DFT results

| Compound | System | Functional | Remark | Result |
|---|---|---|---|---|
| adsorbate-free Rh(111) | Se atom (bonded to 2 H, and to Rh of the surface) of intact adsorbed H2Se, surface coverage 1.01 nm⁻² | RPBE ΔSCF on r2SCAN+rVV10 geometries | its lab check passed, but had no case like this; its calibration, in a metal, may not carry over; at best metastable, as a reacted form is lower | Se 3d5/2 binding energy (referenced to the Fermi level, calibrated to one measured line) 55.91 eV |
| gaseous hydrogen selenide (H2Se) | Se atom (bonded to 2 H), isolated molecule | RPBE ΔSCF on r2SCAN+rVV10 geometries | its lab check passed, but lacked some of these elements; its calibration, in a metal, may not carry over | Se 3d5/2 binding energy (referenced to the vacuum level, calibrated to one measured line) 62.27 eV |
| adsorbate-free Mo(110) | Se atom (bonded to 4 Mo of the surface) of reacted H2Se (split into Se (on Mo) and 2 × H (on Mo)), surface coverage 0.89 nm⁻² | RPBE ΔSCF on r2SCAN+rVV10 geometries | its lab check passed, but had no case like this; its calibration, in a metal, may not carry over; other products may be lower | Se 3d5/2 binding energy (referenced to the Fermi level, calibrated to one measured line) 54.06 eV |
| bare CoSi2(111), ending in a Si-Co-Si trilayer | Se atom (bonded to 2 H, and to Co of the surface) of intact adsorbed H2Se, coverage 0.91 per nm² | r2SCAN ΔSCF on r2SCAN+rVV10 geometries | its lab check passed, but had no case like this; its calibration, in a metal, may not carry over; at best metastable, as a reacted form is lower | Se 3d5/2 binding energy (referenced to the Fermi level, calibrated to one measured line) 56.12 eV |